[GFN1-xTB (tight binding)] Mo3WS8 (Imm2, No. 44) (remark: doubtful: it relaxed to a cell whose proportions differ from the given one's by over 8%): me* = 0.83 m_e
[DFT-PBEsol] CdZnSn2O6 (R3), -1.5% biaxial strain in the (10-10) plane: me* = 0.18 m_e
[DFT-PBE] Sc3AlO6 (R3, No. 146) (remark: doubtful): me* = 2.67 m_e
[TPSS] TaScBa2O6 (P4/mmm, No. 123) (remark: doubtful): me* = 0.45 m_e
[DFT-r2SCAN] Mg2STe (P4/mmm, No. 123), at 8 GPa: me* = 0.28 m_e
[DFT-r2SCAN] Zr3Sr2BaO9 (P-3m1, No. 164): me* = 0.51 m_e
[DFT-PBEsol] Zr2BiKO6 (P4/mmm, No. 123): me* = 0.44 m_e
[DFT (LDA)] NaMnBi (P4/nmm): me* = 1.22 m_e